Calculated properties

YZn in #166 / r2SCAN / N(E) within ~0.2 eV of EF 0.955 states/eV per atom / Fermi velocity averaged over the Fermi surface 4.378 10⁵ m/s / Voigt–Reuss–Hill shear modulus 24.68 GPa / isotropic Young's modulus in the Voigt–Reuss–Hill (VRH) scheme 64.47 GPa / ΔE relative to the CsCl-type structure 245.4 meV per atom / ν_VRH 0.306
CuSnS₂ in #99 / SCAN / N(E) within ~0.2 eV of EF 0.341 states/eV per atom / Fermi velocity averaged over the Fermi surface 6.111 10⁵ m/s